With ωB97X-D3(BJ), we obtain for the gas-phase insertion WOCl4 + GeH2 → WO(GeH2Cl)Cl3 an internuclear distance R(W-Cl) of the ruptured bond in the reaction product of 3.25 Å, a residual W···Cl Mayer bond order in the product after cleavage of that bond of 0.14, a newly formed W–Ge bond distance in the product of 2.58 Å, a product Mayer bond order for the newly created W–Ge bond of 0.83, a newly formed Ge–Cl bond distance in the product of 2.18 Å and a product Mayer bond order for the newly created Ge–Cl bond of 0.95. With ωB97X-D3(BJ), we obtain for the saddle point for the gas-phase WO2Cl2 + SiH2I2 → WO2ClI + SiH2ClI ligand-exchange reaction (singlet reaction channel) a r(W–Cl) for the bond being broken of 2.57 Å, a Mayer bond order of the scissile tungsten–chlorine bond of 0.47, a r(Si–I) for the bond being broken of 2.71 Å, a Mayer bond order of the scissile silicon–iodine bond of 0.64, a bond-forming W···I distance of 2.72 Å and a Mayer bond order of the forming W-I bond of 0.71. Calculations on the reaction of WO2Cl2 with SiH2Cl2 to form WO2(SiHCl2)Cl and HCl in the gas phase with ωB97X-D3(BJ) yield a length of the reacting W–Cl bond in the first reactant of 2.25 Å, a MBO of the reacting W–Cl bond in reactant 1 of 1.09, a Hirshfeld charge q_W in reactant 1 of 0.78 e, a length of the hydrogen–silicon bond that reacts in the second reactant of 1.47 Å and a Mayer bond order (MBO) of the reactive H–Si bond in the second reactant of 0.94. Calculations on the product adduct of the vapor-phase abstraction step WOCl4 + GeH3 → WOCl3 + GeH3Cl (doublet spin state) with ωB97X-D3(BJ) yield a r_W–Cl (bond cleaved in the reaction) of 2.58 Å, a W-Cl Mayer bond order (bond broken by the reaction) of 0.40, a germanium–chlorine distance for the bond that the reaction forms of 2.22 Å and a Mayer bond order for the germanium–chlorine bond established in the course of the reaction of 0.79.